DFT results

ordered Sc0.8Ga0.2N in C2/m, no. 12 / PBEsol / theoretical band-gap energy 0.3 eV
Cd6S3SeTe2 in P3m1, no. 156, +4.5% equibiaxial strain in (0001) / PET-MAD-S 1.6 (machine-learned potential) / strain energy per atom 25.55 meV atom⁻¹ / mean in-plane stress σ_∥ (positive = tensile) 2.960 GPa
SnTeSeO8 in P3m1, no. 156 / PBE+D3(BJ) / atomic volume 16 Å3/atom
rutile-type zirconium(IV) oxide / HSEsol / theoretical band-gap energy 5.1 eV [expt.: ZrO2 (phase not stated): band gap 5.8 eV (gate oxide)]
Mn2PtCdSb2 in Pm, no. 6 / PBEsol / density of states N(E) averaged over approximately E_F ± 0.4 eV 0.384 states/eV per atom / maximum spin magnetic moment on a single atom 3.998 μ_B
trigonal tellurium in P3221, no. 154, -0.8% equibiaxial strain in (0001) / r2SCAN+D3(BJ) / cell parameter a 4.429 Å / length of lattice vector c 5.969 Å / volumetric mass density 6.268 g cm⁻³ / average nearest-neighbour interatomic distance 2.858 Å / smallest first-neighbour distance of tellurium 2.858 Å / maximum distance from Te to its first-shell neighbors 2.858 Å [expt.: unstrained Te (P3121): density 6.232 g/cm³ (298 K); unstrained Te (hexagonal, P3121): a = 4.457, c = 5.927 Å]
Hf2ZrS3Se3 in P3m1, no. 156 / PBE+D3(BJ) / theoretical lowest direct bandgap 0.932 eV
Al3Sb2As in P3m1, no. 156 / GW (G0W0@PBE) / theoretical band-gap energy 0.8 eV
ordered W0.5Mo0.5O3 in P4mm, no. 99 / LDA / atomic volume 14 Å3/atom
RbSrCrO3 in Cmce, no. 64 / PBE+U / cell parameter a 5.741 Å / lattice constant b 11.47 Å / length of lattice vector c 12.75 Å
AgInV2O6 in P4/mmm, no. 123, at 8 GPa / PBE / density of states N(E) averaged over approximately E_F ± 0.2 eV 0.388 states/eV per atom / spin polarization near the Fermi level -5.14 %
Hf4CN3 in R-3m, no. 166, +3% strain along [0001], no Poisson relaxation / PET-OMat-S (machine-learned potential) / strain energy per atom 13.35 meV atom⁻¹ / applied uniaxial stress (σ > 0 for tension) 11.75 GPa
baddeleyite-type hafnium(IV) oxide, +1% equibiaxial strain in (001) / PBE / average electron effective mass 1.45 m_e
InGaPAs in P3m1, no. 156, +2.4% (0001) biaxial strain, out-of-plane dimension fixed / LDA / frequency of the lowest Γ-point optical mode (negative values denote imaginary frequencies) 55.17 cm^-1
PdNi2 in P63/mmc, no. 194 / TPSS / net magnetic moment μ 0.6 μB per atom
ordered CoSi0.25Ge0.75 in R3, no. 146 / r2SCAN / atomic volume 12 Å3/atom